Simulation summary

| crystal | symmetry | method | atomic volume [Å^3/atom] |
|---|---|---|---|
| In3Al4AsSb6 | R3m, rhombohedral | r2SCAN | 31.0 |